First-principles data

DFT-PBE run on Ge2ZrSiO6 (space group P4/mmm, #123) finished: energy of formation = -1.8 eV/atom
DFT (r2SCAN) run on LaLuO3 (lanthanum lutetium oxide) (space group C2/m, #12), +2% uniaxial deformation along [100] finished: mean electron mass = 1.25 m_e